DFT results

wurtzite GaN (space group P63mc), Ca on Ga's site next to a vacancy of N, charge 0, atom: Ca with 3 N at 2.22 to 2.25 Å, part of the defect; PBEsol ΔSCF on r²SCAN geometries (remark: such values missed their lab check, which had only other elements); core-level Ca 2p binding-energy shift (relative to Ca on Ga's site at charge -1) 1.01 eV